First-principles data

Task: estimate the r²SCAN+rVV10 result for a free-standing (001) film of 6 cation layers cut from antipolar orthorhombic (Pbca) HfO2 (indexed on a 10.0 × 5.2 × 5.0 Å cell, in-plane lattice relaxed, with areas as cut, bare) (remark: this method missed its lab check).
Answer: change from the bulk in the spacing between cation layers 1 and 2 (counted from the surface, mean of both faces) -9.9 %, change from the bulk in the spacing between cation layers 2 and 3 (counted from the surface, mean of both faces) 2.1 % and change from the bulk in the spacing between cation layers 3 and 4 (counted from the surface, mean of both faces) 0.0 %

Q: What does LAK + Landauer transport give for Cl solute at a symmetric Σ11 (113)/[1-10] tilt boundary in BCC Mo (interstitial solute, 3.04×10¹⁴ atoms/cm²) (remark: the same calculation in r2SCAN missed its lab check on pure metals' clean boundaries; the solute changed the boundary's structure; may not be converged)?
A: The specific resistance added to the clean boundary's is 0.435 fΩ m², the specific resistance is 1.35 fΩ m², the mean electron reflection probability is 61.3 % and the Landauer conductance per area is 0.4554 ×10¹⁵ S/m².

Task: estimate the RPBE//rev-vdW-DF2 result for the elementary step CHNH* → CNH* + H* on the N-terminated (10-11) surface of ε-phase TaN.
Answer: activation barrier from the adsorbed reactant 1.66 eV

Task: estimate the r²SCAN+rVV10 result for a single W adatom on one layer of pseudomorphic Ag on W(110) (remark: not checked against measurements; the clean slab's structure differs between functionals; the added element's arrangement is assumed).
Answer: hopping diffusion barrier in the easiest direction 0.296 eV and barrier for exchange with a surface atom 0.701 eV

Task: estimate the r²SCAN+rVV10 result for the reaction N-H* + Hf(OtBu)4 → N-Hf(OtBu)3* + tBuOH (Hf(OtBu)4 = tetrakis(tert-butoxo)hafnium) at a full inhibitor layer of acetic acid (bound by AcOH + NH2* → C2H3O2* + NH3; 4.3 per nm²), less one molecule per cell, on a-Si3N4 surface bearing 4.3 NH2 groups and 4.3 NH groups per nm² (cell footprint 1.16 nm²) (remark: one patch of a glass that a learned potential made; the slab has a lower form).
Answer: reacting H-O distance at the transition state 1.01 Å, reacting Hf-N distance at the transition state 2.87 Å, reacting N-H distance at the transition state 1.72 Å and reacting Hf-O distance at the transition state 2.19 Å

Q: What does DD-PBE0 on HSE06 geometries give for a vacancy of N next to interstitial H in wurtzite GaN (P63mc) (charge +1, spin 1/2, about Cs symmetry, nucleus: Ga with 1 H at 1.79 Å and 3 N at 1.90 to 1.91 Å, 3.46 Å from the atom with the most spin) (remark: this charge is never the stable one)?
A: The quadrupole coupling eQVzz/h of ⁶⁹Ga is 55.3 MHz and the net spin on the atom (in its Voronoi cell) is 0.016 electrons.

Q: What does ωB97M-V//ωB97X-D3(BJ) give for the gas-phase dissociation InBr3(OMe2)⁻ (in loosely held pieces) → InBr2(OMe2)⁻ + Br (remark: not checked against measurements)?
A: The dissociation energy at 0 K is 2.15 eV.

Q: What does transition-state theory on r²SCAN+rVV10 give for the reaction O-H* + Hf(NMe2)4 → O-Hf(NMe2)3* + HNMe2 (Hf(NMe2)4 = tetrakis(dimethylamido)hafnium) at a full inhibitor layer of butanethiol (bound by BuSH + OH* → C4H9S* + H2O; 2.7 per nm²), less one molecule per cell, on amorphous TiO2 with 4.1×10¹⁴ OH/cm² (1.46 nm² periodic slab, gas held at 10 Pa) (remark: not checked against measurements; one patch of a glass that a learned potential made; with estimated vibrations)?
A: The Arrhenius activation energy of desorption of the gaseous product (250 °C) is 0.67 eV, the log10 of the prefactor of desorption of the gaseous product in s⁻¹ (250 °C) is 18.0 and the log10 of the rate constant of desorption of the gaseous product in s⁻¹ (250 °C) is 11.6.

Task: estimate the r2SCAN result for Y on Ga's site in ZnInGaO4 (R3m).
Answer: Bader charge of the Y atom (defect charge 0) 2.19 e

Task: estimate the r²SCAN+rVV10 result for the reaction Ru(EtCp)2 → C14H17Ru* + H* (by C-H scission; Ru(EtCp)2 = bis(ethylcyclopentadienyl)ruthenium) at a full inhibitor layer of pyrrole (bound by pyrrole → C4H4N* + ½ H2; 4.0 per nm²) on bare Cu(111) (1.48 nm² cell).
Answer: reacting C-H distance at the transition state 2.03 Å, reacting H-Cu distance at the transition state 1.74 Å and reacting C-Cu distance at the transition state 3.36 Å

Task: estimate the PBEsol result for the asymmetric 40° grain boundary (8 -5 2)/(1 -3 1) in L10 TiAl (remark: not checked against measurements; sensitive to the k-points).
Answer: grain boundary energy 1.13 J/m²

Task: estimate the ωB97M-V//r²SCAN+rVV10 result for the reaction Si-H* + HfCp2Me2 → Si-Hf(C5H5)2Me* + CH4 (HfCp2Me2 = bis(cyclopentadienyl)dimethylhafnium) on Si(100)-2×1:H, with a single H on every dimer atom (cell footprint 1.18 nm²) (remark: r2SCAN+rVV10 missed its lab check on barriers).
Answer: activation barrier (from the adsorbed state) 1.15 eV and transition-state energy (relative to the separated reactants) 0.47 eV

Task: estimate the optB88-vdW//r²SCAN+rVV10 result for the reaction Ta(NtBu)(NMe2)3 → Ta(NtBu)(NMe2)2* + NMe2* (Ta(NtBu)(NMe2)3 = (tert-butylimido)tris(dimethylamido)tantalum) on clean ruthenium (0001) surface (cell footprint 1.01 nm²) (remark: not checked against measurements).
Answer: reaction energy (from the separated reactants to the adsorbed products) -3.65 eV

Task: estimate the transition-state theory with Eckart tunneling on ωB97M-V//ωB97X-D3(BJ) result for gas-phase ligand exchange between NbI5 and SiH2Cl2 to form NbClI4 and SiH2ClI (remark: not checked against measurements).
Answer: log10 of the rate constant in cm³ molecule⁻¹ s⁻¹ (100 °C, high-pressure limit) -26.1, log10 of the rate constant in cm³ molecule⁻¹ s⁻¹ (200 °C, high-pressure limit) -23.9, log10 of the rate constant in cm³ molecule⁻¹ s⁻¹ (300 °C, high-pressure limit) -22.4 and log10 of the rate constant in cm³ molecule⁻¹ s⁻¹ (400 °C, high-pressure limit) -21.3

Q: What does rev-vdW-DF2 give for a bilayer of WSSe (Se-W-S from the bottom) on MoSSe (Se-Mo-S from the bottom) sliding from AbA BaB to AbA CbC stacking (stacking written from the bottom layer up, anion sites capitalized, lattice mismatch fully accommodated by strain) (remark: not checked against measurements)?
A: The lattice constant is 3.231 Å, the change in the electrostatic potential step (vacuum above minus below) is 18.3 mV and the switchable 2D polarization (half the magnitude of the change in the vertical dipole per area) is 0.081 pC/m.

Task: estimate the HSE06 at r²SCAN's lattice result for N on O's site next to Sn on Si's site in alpha-quartz SiO2 (P3221) (charge 0, C1 symmetry).
Answer: bond length N-Si (at the defect) 1.714 Å

Q: What does rev-vdW-DF2 give for the reaction CH3CH* + O* → CH2CH* + OH* on Pt(111)?
A: The C-H distance in the transition state (breaking bond) is 1.37 Å, the H-O distance in the transition state (forming bond) is 1.28 Å, the magnitude of the transition state's imaginary frequency (rigid slab) is 1263 cm-1, the net Bader charge on the adsorbate in the transition state is -0.46 e and the zero-point correction to the forward barrier is -0.13 eV.

Task: estimate the HSE06 on r²SCAN geometries (VASP) result for bismuth on an antimony site at an antiphase domain boundary lying on (110) in gallium antimonide (F-43m, #216) (net charge 0 e) (remark: not checked against measurements).
Answer: segregation energy (on the site nearest the fault plane, negative if bound) -0.068 eV

Task: estimate the DD-RSH-CAM result for Fe on Ge's site in zinc-blende GeSi (F-43m) (remark: a further charge may be stable; this method missed its lab check).
Answer: highest stable charge 0.00 e

Task: estimate the PBEsol on r²SCAN+rVV10 geometries result for F substituting for O at a (11-20)-oriented 180° domain wall in R3c LiNbO3 (for the Y wall, with a charge-+1 defect at (0.625, 0.875, 0.25) in rhombohedral coordinates of the non-polar parent and a wall defect density of 1 per 82 Å²) (remark: not checked against measurements).
Answer: barrier for the same area of wall without the defect 0.172 eV

Q: What does transition-state theory on PBEsol give for one adsorbed Rh atom at an A-type step (square microfacet) of Rh(111) with an alternating Rh–Ge step edge (remark: the same calculation in r2SCAN+rVV10 missed its lab check on barriers; the adatom is metastable, as it's lower once it enters or rearranges the surface; the added element's arrangement is assumed)?
A: The rate per path of hopping on the terrace (25 °C) is 5.2e+09 s⁻¹, the rate per path of hopping on the terrace (100 °C) is 1.7e+10 s⁻¹ and the rate per path of hopping on the terrace (250 °C) is 6.5e+10 s⁻¹.

Task: estimate the ωB97M-V//r²SCAN+rVV10 result for acetylacetone (enol) adsorbed on hydroxylated β-Ga2O3(010), with 5.8 terminal OH and 5.8 bridging OH per nm² (coverage 0.73 per nm², reacted: split into C5H7O2 (on Ga) and H (on O), 1 O-H bond opened) (remark: not checked against measurements; other products may be lower).
Answer: reactive adsorption energy from the gas (negative if exothermic) -1.26 eV

Q: What does r²SCAN ΔSCF on r²SCAN+rVV10 geometries give for a Cl atom (bonded to 2 Zn of the surface) of the adsorbed product of the step MoO2Cl2 → MoO2Cl* + Cl* on wurtzite (B4) ZnO with a bare (10-10) surface (adsorbed at a surface density of 0.75 × 10¹⁴ per cm²) (remark: its lab check passed, but had no case like this; the product may have lower forms)?
A: The core-level Cl 2p3/2 binding energy (from the vacuum level of the adsorbate-free surface, calibrated to one measured line) is 203.80 eV.

Q: What does ωB97M-V/SMD//B3LYP-D4 with no outer waters give for Zn(P2O7)(H2O)4²⁻ (aq) (octahedral, singlet, ligand bound by 2 phosphoryl O; ligand, in any protonation state: pyrophosphate)?
A: The Wiberg bond order from Zn to the ligand's phosphoryl O is 0.14 and the Wiberg bond order from Zn to water is 0.10.